First-principles data

Task: estimate the r²SCAN result for LiCo4GaSe6 (P63).
Answer: magnetic moment 0.0 μB per atom

Task: estimate the r²SCAN result for CsAuSb (P6_3/mmc).
Answer: calculated band gap Eg 0.0 eV

Q: What does r²SCAN give for CuNI (C2/m)?
A: The calculated Eg^dir is 2.14 eV.

Task: estimate the GGA-PBE result for Ti2ReB2 (P4/mbm).
Answer: E_f -0.8 eV per atom